Calculated properties

compound; symmetry; case; functional; remark; substitution energy [eV]
VTaO5; Pnma; substitutional Br on the O site (Br_O) (site 1 of 4), 1 in 20; DFT-PBEsol; doubtful; 3.15